Computed values

Calculations on VCo₂Sn (Fm3̄m, cubic) with GGA-PBEsol yield a bulk modulus of 198 GPa. With GGA-PBEsol, we obtain for In3BAs4 (Cm) a bulk modulus of 66 GPa.